Relaxed structures from a DFT study of these cases:
- an N vacancy with added H near the interface of Si3N4 on the polar faces of GaN
- an N vacancy near the interface of Si3N4 on the polar faces of GaN

They can include metastable forms and reference structures, such as a clean host or a free molecule. Learned potentials proposed many of the starting structures, and made any amorphous part.

A periodic cell (Ga75H22N145Si50, charge -2), relaxed in r2SCAN:
292
Lattice="11.4786 0 0 -0.4415 11.4701 0 -0.2932 -0.2245 23.9293" pbc="T T T"
H 7.212 10.293 0.018
N 10.165 1.212 0.43
N 0.027 6.605 0.538
N 9.173 4.391 0.68
N 1.684 0.416 0.818
N 6.986 1.953 0.773
N 3.833 2.699 0.83
N 0.756 3.546 0.831
N 6.124 4.969 0.764
N 3.053 5.764 0.842
N 2.161 8.842 0.82
N 10.535 9.618 0.769
N 4.299 11.08 0.779
N 8.295 7.345 0.915
N 5.256 8.067 0.883
N 7.409 10.393 1.003
Ga 8.731 2.481 1.258
Ga 10.129 7.824 1.348
Ga 9.23 10.959 1.313
Ga 0.398 1.657 1.36
Ga 5.689 3.155 1.41
Ga 10.941 4.856 1.425
Ga 4.741 6.252 1.418
Ga 1.778 7.014 1.363
Ga 0.834 10.169 1.381
Ga 6.528 0.269 1.457
Ga 3.363 0.889 1.457
Ga 2.578 4.076 1.46
Ga 7.841 5.552 1.462
Ga 3.909 9.326 1.489
Ga 6.99 8.603 1.557
N 0.351 1.731 3.329
N 8.785 2.499 3.265
N 10.96 4.821 3.339
N 1.686 7.081 3.341
N 10.099 7.838 3.304
N 9.213 10.93 3.287
N 6.526 0.193 3.4
N 3.466 0.942 3.4
N 5.646 3.253 3.363
N 2.563 3.996 3.398
N 7.866 5.545 3.376
N 4.805 6.31 3.38
N 3.901 9.358 3.403
N 0.808 10.115 3.35
N 6.992 8.607 3.456
Ga 1.674 0.441 3.989
Ga 10.082 1.231 3.985
Ga 7.007 1.992 3.969
Ga 3.893 2.729 4.027
Ga 0.795 3.5 3.998
Ga 9.201 4.261 3.986
Ga 6.096 5.024 4.02
Ga 3.015 5.8 3.987
Ga -0.06 6.593 4.013
Ga 8.345 7.331 4.017
Ga 2.113 8.853 4.018
Ga 10.523 9.639 3.973
Ga 7.452 10.422 4.007
Ga 5.221 8.077 4.056
Ga 4.336 11.15 4.054
N 10.088 1.222 5.949
N 6.999 1.987 5.935
N 9.207 4.275 5.936
N 3.015 5.803 5.948
N 10.524 9.644 5.933
N 1.683 0.455 5.957
N 3.896 2.743 5.976
N 0.805 3.508 5.953
N 6.108 5.033 5.961
N -0.072 6.579 5.959
N 8.334 7.341 5.955
N 5.22 8.094 5.988
N 2.124 8.871 5.965
N 7.448 10.41 5.958
N 4.336 11.157 5.997
Ga 6.555 0.207 6.597
Ga 3.438 0.965 6.618
Ga 0.374 1.73 6.621
Ga 8.759 2.492 6.582
Ga 5.666 3.246 6.594
Ga 2.568 4.023 6.602
Ga 10.972 4.786 6.59
Ga 7.877 5.553 6.569
Ga 4.776 6.301 6.599
Ga 1.703 7.084 6.594
Ga 10.094 7.875 6.597
Ga 6.997 8.622 6.575
Ga 3.887 9.368 6.608
Ga 0.803 10.15 6.619
Ga 9.213 10.911 6.604
N 8.755 2.505 8.536
N 5.658 3.251 8.548
N 10.982 4.794 8.547
N 7.869 5.573 8.511
N 4.779 6.3 8.549
N 1.706 7.092 8.54
N 10.094 7.908 8.549
N 6.988 8.628 8.521
N 6.544 0.198 8.562
N 3.438 0.975 8.577
N 0.387 1.735 8.598
N 2.569 4.027 8.564
N 3.884 9.359 8.551
N 0.813 10.158 8.594
N 9.214 10.915 8.567
Ga 9.195 4.306 9.127
Ga -0.071 6.606 9.131
Ga 8.324 7.361 9.13
Ga 5.229 8.09 9.144
Ga 10.085 1.235 9.186
Ga 6.99 1.989 9.173
Ga 3.89 2.759 9.21
Ga 0.824 3.52 9.243
Ga 6.117 5.033 9.161
Ga 3.008 5.808 9.199
Ga 2.123 8.865 9.217
Ga 7.447 10.396 9.175
Ga 4.312 11.146 9.157
Ga 1.7 0.451 9.286
Ga 10.543 9.68 9.279
N 10.069 1.258 11.128
N 6.993 1.976 11.144
N 9.183 4.35 11.059
N 6.127 5.012 11.119
N -0.088 6.641 11.053
N 8.328 7.386 11.055
N 5.242 8.06 11.086
N 7.447 10.39 11.145
N 4.274 11.101 11.099
N 3.896 2.773 11.175
N 3.004 5.814 11.151
N 2.136 8.839 11.178
N 1.728 0.443 11.297
N 0.823 3.541 11.252
N 10.559 9.745 11.321
Ga 6.492 0.155 11.648
Ga 10.946 4.875 11.647
Ga 8.772 2.569 11.69
Ga 7.86 5.633 11.722
Ga 4.789 6.277 11.73
Ga 10.074 7.912 11.74
Ga 6.987 8.6 11.724
Ga 3.92 9.294 11.736
Ga 3.512 0.981 11.828
Ga 5.673 3.243 11.756
Ga 1.649 7.053 11.782
Ga 9.147 11.009 11.846
Ga 0.349 1.724 11.856
Ga 2.598 4.067 11.919
Ga 0.92 10.111 12.015
H 0.186 1.547 13.399
N 6.161 -0.027 13.478
H 4.001 1.203 13.451
N 8.938 2.952 13.552
N 10.759 5.2 13.59
N 4.99 6.144 13.647
N 9.954 7.819 13.648
N 6.947 8.299 13.636
N 8.048 5.773 13.654
N 1.348 7.102 13.695
N 4.017 8.7 13.725
N 5.6 3.177 13.832
N 2.955 4.278 13.798
N 9.078 0.03 13.894
H -0.042 4.538 13.996
N 1.546 9.784 13.969
H 6.568 3.424 14.066
Si 9.126 4.571 14.086
H 4.173 9.636 14.127
Si 8.359 7.416 14.175
Si 5.434 7.668 14.242
Si -0.255 6.832 14.259
Si 5.552 1.329 14.425
H 0.427 2.649 14.426
Si 4.561 4.658 14.352
Si 2.345 8.29 14.43
H 9.354 10.986 14.447
Si 7.017 11.184 14.529
Si 8.844 1.714 14.709
N 0.542 3.381 15.137
N 7.238 1.361 15.246
Si 2.163 3.893 15.249
Si 0.909 10.535 15.291
N 1.548 0.746 15.519
N 10.685 10.61 15.712
N 4.728 0.533 15.811
N 3.337 2.727 15.837
N 9.192 4.303 15.754
N 10.107 1.809 15.914
N 8.417 7.834 15.893
N 6.793 10.276 15.922
N -0.404 6.781 16.02
N 5.572 7.837 15.972
N 4.722 4.799 16.089
N 2.744 7.971 16.079
Si 3.064 1.148 16.247
Si 10.611 3.437 16.166
Si -0.085 0.776 16.288
H 9.044 5.091 16.371
N 1.943 5.228 16.394
Si 7.009 8.655 16.454
Si 5.605 11.238 16.819
Si 9.785 7.58 16.907
N 1.302 9.956 16.949
Si 4.53 3.297 16.959
Si 4.217 7.936 17.009
H 6.513 2.2 17.12
Si 3.441 5.329 17.197
Si 0.492 5.73 17.15
Si -0.354 10.179 17.336
H 4.755 10.254 17.493
N 11.064 4.188 17.607
N 5.703 2.343 17.725
Si 2.406 8.93 17.669
H 6.808 6.056 17.828
N 2.678 1.282 17.914
N -0.127 0.306 18.019
N 10.302 8.899 17.974
N 9.394 6.417 18.092
N 4.055 6.591 18.115
N 7.101 0.299 18.236
N 3.485 3.939 18.183
N 7.064 8.836 18.159
H 2.227 0.49 18.345
N 0.618 6.713 18.594
H 8.749 2.079 18.657
Si 7.919 5.981 18.792
Si 2.681 2.667 18.924
Si 7.43 10.396 18.921
Si 10.052 3.862 19.047
N 9.646 2.185 19.127
Si 5.983 1.286 19.182
N 8.341 4.414 19.335
Si 10.388 0.676 19.436
Si 10.569 6.484 19.368
N 2.01 8.785 19.436
N 9.027 10.651 19.554
Si 6.507 8.143 19.703
Si 10.136 9.274 19.694
Si 4.263 6.248 19.827
N 5.016 -0.084 19.92
N 1.298 2.981 19.942
Si 1.579 7.21 20.019
N 3.814 2.274 20.129
N 10.929 4.946 20.067
N 5.421 4.889 20.169
N 7.496 6.869 20.231
N 4.89 7.931 20.233
N 2.56 5.812 20.306
N 9.916 7.735 20.329
N 6.66 9.762 20.328
N 6.4 2.48 20.395
N 2.158 0.284 20.5
Si 7.106 4.044 20.451
Si 1.121 4.6 20.613
Si 1.7 10.032 20.641
N -0.042 9.865 20.707
Si 3.799 0.704 20.782
Si 4.884 3.356 20.761
Si 4.799 9.731 20.812
N 11.005 0.927 21.137
Si 1.145 1.568 21.05
H -0.407 10.698 21.184
Si 8.698 7.349 21.474
N 0.698 7.323 21.609
H 0.176 8.201 21.575
N 3.157 9.873 21.682
Si 7.275 10.084 21.931
N 8.368 0.273 22.145
N 7.353 4.308 22.178
N 0.759 4.789 22.315
N 8.213 8.727 22.314
N 4.507 3.628 22.413
N 9.538 5.997 22.357
N 5.54 10.133 22.409
H 7.579 0.803 22.539
N 4.097 0.924 22.458
Si 9.815 1.237 22.513
N 1.682 2.28 22.527
N 10.11 3.013 22.514
H 5.475 6.105 22.56
Si -0.174 6.197 22.67
Si 8.96 4.374 22.845
Si 3.43 2.385 23.043
Si 0.372 3.317 23.044
Si 5.774 4.712 22.954
Si 4.063 10.819 22.971
H 1.925 8.612 23.728
H 10.176 9.381 23.677
H 7.945 7.273 23.835
H 5 7.893 23.792

A periodic cell (Ga75H22N145Si50), relaxed in r2SCAN:
292
Lattice="11.4786 0 0 -0.4415 11.4701 0 -0.2932 -0.2245 23.9293" pbc="T T T"
H 7.203 10.288 0.022
N 10.177 1.214 0.441
N 0.039 6.598 0.551
N 9.189 4.389 0.682
N 1.696 0.415 0.811
N 6.997 1.946 0.767
N 3.854 2.698 0.833
N 0.773 3.545 0.831
N 6.135 4.964 0.77
N 3.062 5.761 0.831
N 2.169 8.838 0.83
N 10.544 9.615 0.776
N 4.309 11.073 0.786
N 8.306 7.34 0.911
N 5.265 8.061 0.888
N 7.418 10.387 1.003
Ga 8.737 2.478 1.27
Ga 9.238 10.952 1.322
Ga 0.413 1.654 1.37
Ga 5.706 3.148 1.424
Ga 10.954 4.846 1.438
Ga 4.746 6.249 1.426
Ga 1.793 7.011 1.378
Ga 10.135 7.825 1.36
Ga 0.843 10.17 1.387
Ga 6.541 0.265 1.468
Ga 3.371 0.885 1.464
Ga 2.594 4.077 1.468
Ga 7.854 5.55 1.469
Ga 3.916 9.317 1.5
Ga 6.998 8.597 1.563
N 0.354 1.728 3.332
N 8.787 2.497 3.268
N 10.963 4.817 3.345
N 1.688 7.074 3.347
N 10.1 7.833 3.31
N 9.214 10.926 3.29
N 6.528 0.189 3.405
N 3.468 0.938 3.402
N 5.651 3.249 3.369
N 2.567 3.994 3.401
N 7.869 5.542 3.379
N 4.805 6.305 3.383
N 3.904 9.353 3.41
N 0.809 10.113 3.353
N 6.995 8.601 3.459
Ga 1.675 0.437 3.994
Ga 10.083 1.226 3.986
Ga 7.009 1.988 3.976
Ga 3.895 2.725 4.03
Ga 0.798 3.497 4.002
Ga 9.204 4.259 3.993
Ga 6.097 5.022 4.025
Ga 3.017 5.796 3.997
Ga -0.058 6.589 4.02
Ga 8.346 7.327 4.025
Ga 2.114 8.849 4.02
Ga 10.523 9.636 3.977
Ga 7.453 10.415 4.011
Ga 5.223 8.072 4.061
Ga 4.337 11.146 4.058
N 10.078 1.218 5.945
N 6.994 1.984 5.936
N 9.201 4.274 5.939
N 10.514 9.638 5.934
N 1.674 0.45 5.959
N 3.888 2.739 5.978
N 0.796 3.509 5.953
N 6.102 5.032 5.963
N 3.01 5.801 5.954
N -0.079 6.577 5.965
N 8.328 7.337 5.962
N 5.214 8.089 5.991
N 2.117 8.865 5.965
N 7.442 10.405 5.959
N 4.329 11.151 5.999
Ga 6.55 0.203 6.591
Ga 3.43 0.96 6.613
Ga 0.361 1.73 6.611
Ga 8.754 2.49 6.581
Ga 5.66 3.244 6.588
Ga 2.56 4.021 6.6
Ga 10.965 4.786 6.597
Ga 7.871 5.549 6.572
Ga 4.77 6.298 6.605
Ga 1.695 7.08 6.599
Ga 10.087 7.87 6.603
Ga 6.989 8.617 6.58
Ga 3.878 9.36 6.607
Ga 0.793 10.14 6.611
Ga 9.204 10.908 6.604
N 8.742 2.506 8.534
N 5.646 3.248 8.542
N 7.855 5.569 8.515
N 1.693 7.087 8.546
N 6.971 8.624 8.527
N 6.532 0.196 8.556
N 3.42 0.965 8.579
N 0.362 1.738 8.585
N 2.553 4.026 8.563
N 10.967 4.795 8.557
N 4.766 6.296 8.556
N 10.08 7.901 8.557
N 3.866 9.349 8.552
N 0.794 10.141 8.584
N 9.197 10.915 8.568
Ga 9.18 4.303 9.132
Ga -0.08 6.606 9.144
Ga 8.308 7.356 9.13
Ga 5.211 8.086 9.149
Ga 4.304 11.133 9.136
Ga 1.659 0.441 9.243
Ga 10.065 1.236 9.183
Ga 6.979 1.987 9.159
Ga 3.877 2.759 9.183
Ga 0.808 3.517 9.236
Ga 6.104 5.028 9.159
Ga 2.993 5.806 9.201
Ga 2.107 8.858 9.222
Ga 7.43 10.393 9.171
Ga 10.523 9.676 9.273
N 10.041 1.265 11.13
N 6.979 1.975 11.127
N 9.161 4.347 11.07
N 6.108 5.001 11.122
N -0.093 6.644 11.076
N 8.302 7.383 11.058
N 5.214 8.06 11.102
N 7.417 10.395 11.146
N 4.259 11.087 11.096
N 3.874 2.757 11.162
N 2.987 5.808 11.157
N 2.11 8.832 11.197
N 1.658 0.423 11.257
N 0.803 3.537 11.251
N 10.525 9.741 11.316
Ga 6.473 0.169 11.631
Ga 10.926 4.873 11.639
Ga 3.438 0.952 11.669
Ga 8.745 2.568 11.7
Ga 5.656 3.226 11.735
Ga 7.836 5.631 11.724
Ga 4.772 6.269 11.723
Ga 10.049 7.91 11.731
Ga 6.964 8.604 11.715
Ga 0.317 1.725 11.846
Ga 1.647 7.047 11.816
Ga 3.888 9.285 11.751
Ga 9.12 11.013 11.833
Ga 2.58 4.056 11.901
Ga 0.879 10.099 12.009
H 0.179 1.548 13.399
N 6.128 0.068 13.479
H 3.827 1.182 13.502
N 8.868 2.946 13.58
N 10.73 5.2 13.587
N 4.995 6.132 13.641
N 9.942 7.83 13.646
N 6.927 8.332 13.636
N 8.025 5.791 13.662
N 5.542 3.095 13.822
N 2.976 4.255 13.78
N 1.371 7.076 13.765
N 3.986 8.677 13.799
N 9.022 0.046 13.866
H -0.059 4.544 13.976
N 1.501 9.748 14.023
H 6.526 3.217 14.08
Si 9.087 4.576 14.091
Si -0.272 6.835 14.236
Si 8.339 7.437 14.169
Si 5.436 7.652 14.246
H 4.164 9.611 14.198
Si 5.166 1.253 14.29
Si 4.585 4.635 14.319
H 0.423 2.67 14.385
H 9.288 10.994 14.434
Si 2.328 8.298 14.51
Si 6.966 11.187 14.521
Si 8.866 1.695 14.73
N 0.556 3.383 15.116
Si 2.177 3.88 15.217
Si 0.809 10.454 15.335
N 7.328 1.33 15.406
N 1.561 0.649 15.586
N 10.573 10.675 15.68
N 3.31 2.677 15.815
N 9.195 4.324 15.765
N 4.725 0.518 15.85
N 10.136 1.839 15.899
N 8.38 7.875 15.883
N -0.409 6.799 16.002
N 5.576 7.83 15.96
N 6.743 10.379 15.982
Si 10.618 3.454 16.136
N 4.758 4.756 16.067
Si -0.071 0.809 16.278
Si 3.068 1.095 16.275
N 2.72 8.01 16.28
H 9.066 5.122 16.371
N 1.995 5.213 16.376
Si 6.968 8.745 16.449
Si 6.449 0.526 16.676
Si 4.53 3.242 16.878
Si 9.736 7.593 16.876
Si 4.276 7.981 17.043
N 1.036 9.758 16.972
Si 0.509 5.696 17.053
Si 3.502 5.321 17.187
Si -0.569 10.218 17.308
N 5.771 2.188 17.576
N -0.361 4.201 17.571
H 6.607 2.777 17.673
Si 1.671 8.402 17.697
H 6.893 6.047 17.83
H 4.431 9.214 17.837
N 2.704 1.264 17.935
N -0.162 0.341 18.007
N 10.146 8.921 17.98
N 9.467 6.42 18.081
N 4.055 6.621 18.119
N 3.568 3.911 18.16
N 7.079 8.842 18.164
N 7.116 0.313 18.305
H 2.284 0.468 18.393
N 0.756 6.913 18.406
Si 7.995 6.005 18.807
Si 2.743 2.655 18.928
Si 7.44 10.388 18.924
Si 10.136 3.928 19.031
N 9.722 2.26 19.157
Si 5.96 1.227 19.259
H 8.717 2.228 19.283
Si 10.674 6.601 19.3
Si 10.408 0.713 19.449
N 8.427 4.452 19.378
N 2.081 8.745 19.42
N 9.031 10.694 19.576
Si 6.55 8.15 19.707
Si 10.123 9.313 19.713
Si 4.335 6.257 19.821
N 5.033 -0.128 19.943
N -0.365 5.079 19.942
N 1.378 2.995 19.957
N 3.926 2.231 20.082
N 5.471 4.895 20.148
N 7.558 6.889 20.23
Si 1.702 7.241 20.201
N 6.464 2.512 20.329
N 2.617 5.808 20.327
N 9.994 7.756 20.334
N 4.937 7.91 20.255
N 6.687 9.761 20.343
N 2.191 0.298 20.496
Si 7.158 4.087 20.467
Si 1.199 4.611 20.625
N 0.005 9.881 20.648
Si 1.742 10.048 20.6
Si 3.827 0.684 20.805
Si 4.937 3.359 20.751
Si 4.831 9.702 20.837
Si 1.175 1.572 21.064
H -0.34 10.729 21.13
N 11.043 0.916 21.153
Si 8.761 7.351 21.475
H 0.242 8.237 21.629
N 0.759 7.356 21.683
N 3.176 9.859 21.666
Si 7.312 10.085 21.944
N 8.388 0.281 22.156
N 7.377 4.314 22.187
N 0.779 4.79 22.304
N 9.585 5.983 22.332
N 8.279 8.739 22.297
N 4.539 3.617 22.393
N 5.562 10.113 22.421
N 4.127 0.916 22.466
Si 9.842 1.231 22.54
N 1.719 2.286 22.529
N 10.139 3.015 22.503
H 7.616 0.789 22.612
H 5.489 6.094 22.553
Si -0.15 6.188 22.705
Si 8.988 4.368 22.856
Si 0.4 3.317 23.05
Si 5.793 4.709 22.969
Si 4.084 10.806 22.987
Si 3.46 2.38 23.054
H 1.933 8.608 23.738
H 10.179 9.378 23.684
H 7.954 7.263 23.831
H 5.006 7.886 23.798

A periodic cell (Ga75H22N145Si50), relaxed in r2SCAN:
292
Lattice="11.4786 0 0 -0.4415 11.4701 0 -0.2932 -0.2245 23.9293" pbc="T T T"
H 7.216 10.3 0.027
N 10.158 1.219 0.453
N 0.021 6.604 0.557
N 9.175 4.39 0.696
N 1.682 0.419 0.838
N 6.989 1.956 0.797
N 3.836 2.699 0.839
N 0.757 3.547 0.841
N 6.122 4.974 0.771
N 2.16 8.843 0.829
N 10.533 9.62 0.781
N 4.301 11.083 0.788
N 3.049 5.765 0.862
N 8.296 7.344 0.926
N 5.257 8.07 0.893
N 7.41 10.395 1.013
Ga 8.733 2.487 1.256
Ga 10.126 7.826 1.349
Ga 9.227 10.959 1.314
Ga 0.399 1.663 1.364
Ga 5.687 3.162 1.409
Ga 10.944 4.855 1.426
Ga 4.742 6.254 1.416
Ga 1.776 7.016 1.366
Ga 0.834 10.17 1.382
Ga 6.525 0.267 1.456
Ga 3.366 0.891 1.456
Ga 2.579 4.073 1.461
Ga 7.838 5.551 1.462
Ga 3.909 9.328 1.49
Ga 6.991 8.605 1.556
N 0.35 1.732 3.337
N 8.789 2.497 3.271
N 10.96 4.822 3.343
N 1.684 7.081 3.35
N 10.098 7.838 3.309
N 9.213 10.93 3.294
N 6.527 0.191 3.404
N 3.466 0.941 3.404
N 5.647 3.254 3.367
N 2.563 3.995 3.404
N 7.867 5.543 3.381
N 4.806 6.311 3.383
N 3.901 9.357 3.408
N 0.807 10.115 3.356
N 6.994 8.606 3.46
Ga 1.675 0.442 3.985
Ga 10.085 1.229 3.988
Ga 7.005 1.991 3.96
Ga 3.894 2.728 4.025
Ga 0.797 3.501 3.996
Ga 9.202 4.261 3.982
Ga 6.094 5.025 4.018
Ga 3.016 5.8 3.981
Ga -0.06 6.595 4.015
Ga 8.343 7.329 4.014
Ga 2.113 8.854 4.017
Ga 10.524 9.639 3.971
Ga 7.45 10.42 4.003
Ga 5.221 8.077 4.054
Ga 4.336 11.15 4.053
N 6.999 1.986 5.929
N 0.802 3.508 5.949
N 9.205 4.274 5.931
N 3.013 5.803 5.944
N 10.521 9.643 5.929
N 1.68 0.453 5.954
N 10.086 1.221 5.95
N 3.894 2.742 5.974
N 6.106 5.032 5.958
N -0.076 6.58 5.96
N 8.334 7.341 5.953
N 5.219 8.093 5.985
N 2.121 8.871 5.964
N 7.448 10.411 5.954
N 4.335 11.156 5.995
Ga 6.553 0.206 6.591
Ga 3.438 0.964 6.613
Ga 0.374 1.73 6.617
Ga 8.757 2.492 6.578
Ga 5.665 3.245 6.587
Ga 2.568 4.023 6.596
Ga 10.971 4.785 6.586
Ga 7.874 5.553 6.563
Ga 4.775 6.299 6.595
Ga 1.703 7.082 6.59
Ga 10.092 7.876 6.596
Ga 6.995 8.621 6.572
Ga 3.886 9.367 6.605
Ga 0.8 10.148 6.613
Ga 9.21 10.909 6.603
N 8.755 2.502 8.527
N 5.658 3.246 8.537
N 10.982 4.79 8.536
N 7.868 5.57 8.5
N 4.779 6.294 8.54
N 1.705 7.088 8.532
N 10.093 7.907 8.544
N 6.987 8.627 8.513
N 3.883 9.356 8.542
N 6.543 0.196 8.552
N 3.437 0.97 8.565
N 0.386 1.732 8.587
N 2.568 4.024 8.553
N 0.807 10.15 8.581
N 9.211 10.912 8.561
Ga 9.194 4.305 9.123
Ga -0.072 6.602 9.127
Ga 8.321 7.358 9.127
Ga 5.226 8.085 9.138
Ga 10.083 1.233 9.18
Ga 6.989 1.987 9.167
Ga 3.888 2.754 9.205
Ga 0.825 3.518 9.237
Ga 6.116 5.027 9.158
Ga 3.008 5.804 9.195
Ga 2.123 8.862 9.211
Ga 7.442 10.394 9.174
Ga 4.309 11.143 9.156
Ga 1.7 0.443 9.274
Ga 10.54 9.678 9.277
N 9.182 4.349 11.046
N -0.091 6.638 11.042
N 8.324 7.385 11.045
N 10.066 1.255 11.115
N 6.991 1.977 11.13
N 6.124 5.005 11.112
N 3.002 5.812 11.14
N 5.238 8.057 11.074
N 7.437 10.392 11.14
N 4.272 11.099 11.088
N 3.888 2.764 11.157
N 0.821 3.537 11.236
N 2.131 8.838 11.164
N 1.713 0.43 11.254
N 10.549 9.741 11.307
Ga 10.945 4.872 11.648
Ga 6.481 0.162 11.652
Ga 8.771 2.569 11.682
Ga 5.66 3.231 11.747
Ga 7.857 5.629 11.72
Ga 4.787 6.274 11.729
Ga 10.07 7.903 11.74
Ga 6.982 8.596 11.72
Ga 3.918 9.293 11.728
Ga 3.487 0.968 11.845
Ga 0.351 1.717 11.843
Ga 1.647 7.05 11.778
Ga 9.138 11.011 11.842
Ga 2.601 4.062 11.916
Ga 0.917 10.107 12.006
H 3.773 1.114 13.414
H 0.219 1.513 13.381
N 6.172 0.028 13.486
N 8.957 2.95 13.536
N 10.764 5.2 13.581
N 8.051 5.77 13.644
N 4.995 6.144 13.639
N 9.953 7.82 13.641
N 6.947 8.303 13.626
N 1.347 7.104 13.682
N 4.017 8.709 13.706
N 5.604 3.162 13.831
N 2.958 4.282 13.789
N 9.099 0.015 13.871
N 1.529 9.788 13.946
H 6.573 3.437 14.037
H -0.037 4.538 13.995
Si 9.134 4.571 14.081
H 4.171 9.642 14.116
Si 8.358 7.417 14.174
Si 5.433 7.672 14.239
Si -0.254 6.834 14.257
H 0.441 2.646 14.431
Si 4.558 4.664 14.357
Si 2.342 8.295 14.417
H 9.374 10.973 14.437
Si 5.667 1.371 14.497
Si 7.038 11.178 14.525
Si 8.888 1.714 14.696
N 0.548 3.389 15.127
Si 2.167 3.901 15.247
N 7.299 1.368 15.259
Si 0.909 10.538 15.285
N 1.561 0.745 15.522
N 9.199 4.299 15.745
N 10.686 10.617 15.709
N 4.763 0.57 15.813
N 3.344 2.74 15.837
N 10.131 1.81 15.907
N 8.415 7.832 15.888
N 6.796 10.278 15.919
N -0.405 6.783 16.016
N 5.569 7.844 15.965
N 4.723 4.808 16.09
N 2.747 7.978 16.061
Si 3.075 1.161 16.243
Si 10.622 3.442 16.166
Si -0.068 0.777 16.298
H 9.035 5.08 16.368
N 1.943 5.236 16.389
Si 7.009 8.654 16.456
Si 5.606 11.226 16.832
Si 9.782 7.577 16.907
N 1.298 9.946 16.938
Si 4.533 3.308 16.97
Si 4.211 7.937 17
H 6.533 2.229 17.157
Si 3.437 5.334 17.199
Si 0.494 5.734 17.151
Si -0.356 10.174 17.332
H 4.731 10.245 17.478
N 11.069 4.189 17.609
N 5.709 2.363 17.743
Si 2.403 8.93 17.672
H 6.804 6.054 17.836
N 2.69 1.285 17.913
N -0.121 0.301 18.025
N 10.296 8.898 17.973
N 9.393 6.414 18.092
N 4.052 6.597 18.115
N 7.09 0.295 18.241
N 3.48 3.946 18.188
N 7.058 8.838 18.16
H 2.239 0.489 18.338
N 0.618 6.718 18.596
H 8.752 2.079 18.672
Si 7.919 5.979 18.796
Si 2.683 2.668 18.929
Si 7.429 10.395 18.927
N 9.653 2.184 19.134
Si 10.055 3.862 19.051
Si 5.978 1.289 19.193
N 8.344 4.413 19.343
Si 10.39 0.673 19.441
Si 10.568 6.484 19.367
N 2.01 8.789 19.441
N 9.027 10.651 19.559
Si 6.504 8.142 19.705
Si 10.136 9.273 19.695
Si 4.261 6.251 19.829
N 5.015 -0.087 19.93
N 1.302 2.98 19.954
Si 1.577 7.214 20.024
N 3.818 2.274 20.133
N 10.931 4.948 20.073
N 5.421 4.891 20.181
N 7.496 6.87 20.236
N 4.888 7.933 20.238
N 2.557 5.815 20.313
N 9.917 7.734 20.333
N 6.661 9.759 20.335
N 6.403 2.478 20.411
N 2.157 0.287 20.508
Si 7.108 4.044 20.457
Si 1.124 4.604 20.617
Si 1.698 10.034 20.647
N -0.044 9.865 20.712
Si 3.798 0.705 20.788
Si 4.886 3.357 20.769
Si 4.798 9.727 20.818
Si 1.146 1.569 21.06
N 11.003 0.927 21.157
H -0.412 10.695 21.192
Si 8.697 7.35 21.476
N 0.696 7.329 21.625
H 0.172 8.205 21.584
N 3.156 9.871 21.694
Si 7.276 10.078 21.937
N 8.37 0.269 22.161
N 7.352 4.309 22.191
N 0.76 4.792 22.325
N 8.216 8.724 22.331
N 4.506 3.63 22.424
N 9.538 5.999 22.372
N 5.543 10.13 22.421
H 7.572 0.804 22.526
N 4.096 0.925 22.468
Si 9.807 1.244 22.511
N 1.681 2.278 22.543
N 10.108 3.014 22.532
H 5.474 6.116 22.575
Si -0.177 6.198 22.672
Si 8.959 4.378 22.851
Si 3.43 2.386 23.047
Si 0.375 3.321 23.05
Si 5.773 4.719 22.953
Si 4.064 10.818 22.971
H 1.924 8.611 23.737
H 10.167 9.378 23.689
H 7.95 7.274 23.845
H 5.001 7.898 23.802
